[a collision-limit estimate on ωB97M-V//PBE0-D3(BJ) with Lindemann falloff] gas-phase reaction Co(CO)3(NO) → Co(CO)2(NO) + CO (remark: not checked against measurements; spin-contaminated): log10 of an upper bound on the rate constant in s⁻¹ at 300 °C, in 100 Pa of N2 = 4.5
[a collision-limit estimate on ωB97M(2)//PBE0-D3(BJ) with Lindemann falloff] gas-phase reaction Al(CH3CH(CH2)CH3)2(CH3) → Al(CH3CH(CH2)CH3)(CH3) + CH3CH(CH2)CH3 (remark: not checked against measurements): log10 of an upper bound on the rate constant in s⁻¹ at 300 °C, in 100 Pa of N2 = -10.3
[a collision-limit estimate on CCSD(T)//PBE0-D3(BJ) with Lindemann falloff] gas-phase reaction Al(N(CH3)2)2F → Al(N(CH3)2)(CH3N)F + CH3 (remark: not checked against measurements): log10 of an upper bound on the rate constant in s⁻¹ at 300 °C, in 100 Pa of N2 = -13.4
[a collision-limit estimate on ωB97M(2)//PBE0-D3(BJ) with Lindemann falloff] gas-phase reaction Si(CH3)3(N(CH3)2) → Si(CH3)3(N(CH2)(CH3)) + H (remark: not checked against measurements): log10 of an upper bound on the rate constant in s⁻¹ at 300 °C, in 100 Pa of N2 = -17.1
[a collision-limit estimate on CCSD(T)//PBE0-D3(BJ) with Lindemann falloff] gas-phase reaction SiH3N(CH3)2 → SiH3NCH3 + CH3 (remark: not checked against measurements): log10 of an upper bound on the rate constant in s⁻¹ at 300 °C, in 100 Pa of N2 = -12.9
[a collision-limit estimate on PBE0-D3(BJ) with Lindemann falloff] gas-phase reaction Al(N(CH3)2)3 → Al(CH3NCH2)(N(CH3)2)2 + H (remark: not checked against measurements): log10 of an upper bound on the rate constant in s⁻¹ at 300 °C, in 100 Pa of N2 = -15.0
[a collision-limit estimate on PBE0-D3(BJ) with Lindemann falloff] the gas-phase reaction Co(CO)3(NO) → Co(CO)3 + NO (remark: not checked against measurements): log10 of an upper bound on the rate constant in s⁻¹ at 300 °C, in 100 Pa of N2 = 1.2
[a collision-limit estimate on r2SCAN-D4//PBE0-D3(BJ) with Lindemann falloff] the gas-phase reaction Al(CH3CH(CH2)CH3)2Br → Al(CH3CH(CH2)CH3)2 + Br (remark: not checked against measurements): log10 of an upper bound on the rate constant in s⁻¹ at 300 °C, in 100 Pa of N2 = -23.4
[a collision-limit estimate on r2SCAN-D4//PBE0-D3(BJ) with Lindemann falloff] the gas-phase reaction CH3C(CH3)2CH3 → CH3C(CH3)CH3 + CH3 (remark: not checked against measurements): log10 of an upper bound on the rate constant in s⁻¹ at 300 °C, in 100 Pa of N2 = -8.6
[a collision-limit estimate on ωB97M(2)//PBE0-D3(BJ) with Lindemann falloff] gas-phase reaction Ti(CH3)Cl3 → TiCl3 + CH3 (remark: not checked against measurements): log10 of an upper bound on the rate constant in s⁻¹ at 300 °C, in 100 Pa of N2 = -3.1
[a collision-limit estimate on r2SCAN-D4//PBE0-D3(BJ) with Lindemann falloff] gas-phase reaction RhI3 → RhI2 + I (remark: not checked against measurements; a ground state's spin is unsure; the products need a change of spin): log10 of an upper bound on the rate constant in s⁻¹ at 300 °C, in 100 Pa of N2 = -3.7
[a collision-limit estimate on CCSD(T)//PBE0-D3(BJ) with Lindemann falloff] the gas-phase reaction PtF3 → PtF2 + F (remark: not checked against measurements; spin-orbit coupling is treated only roughly): log10 of an upper bound on the rate constant in s⁻¹ at 300 °C, in 100 Pa of N2 = -6.6
[transition-state theory on r2SCAN-D4//PBE0-D3(BJ) with Lindemann falloff] gas-phase reaction Al(N(CH3)2)2(EtCp) → Al(cyclo[C(CHCH3)CHCHCHCH])(N(CH3)2) + HN(CH3)2 (remark: the same calculation in ωB97M-V missed its lab check on main-group rates; the saddle lies below the separated products): log10 of an upper bound on the rate constant in s⁻¹ at 300 °C, in 100 Pa of N2 = -1.4
[a collision-limit estimate on PBE0-D3(BJ) with Lindemann falloff] gas-phase reaction CH3CHCCCH2 → CH2CHCCCH2 + H (remark: not checked against measurements): log10 of an upper bound on the rate constant in s⁻¹ at 300 °C, in 100 Pa of N2 = -11.8
[a collision-limit estimate on ωB97M-V//PBE0-D3(BJ) with Lindemann falloff] gas-phase reaction Cu(hfac)(cod) → Cu(hfac) + cod, cod: 1,5-cyclooctadiene, hfac: hexafluoroacetylacetonate (remark: not checked against measurements): log10 of an upper bound on the rate constant in s⁻¹ at 300 °C, in 100 Pa of N2 = 3.7
[a collision-limit estimate on ωB97M(2)//PBE0-D3(BJ) with Lindemann falloff] gas-phase reaction SiI2 → SiI + I (remark: not checked against measurements): log10 of an upper bound on the rate constant in s⁻¹ at 300 °C, in 100 Pa of N2 = -15.0